Calculated properties

Crystal, System, Method, Remark, (+2/0) charge transition level above the VBM of 4H-SiC [eV]
C_i near the interface of nitrided SiO2 with polar-face 4H-SiC, "0.6 Å into the amorphous SiO2 from interface 2, the C face, (000-1), of 4H-SiC against nitrided SiO2, bonded to 1 C + 1 O at charge +2, bonded to 1 C + 1 O + 1 Si at charge -2", HISS, one site in one model; includes a wider rearrangement of the stack; the same calculation in HSE06 missed its lab check, 0.51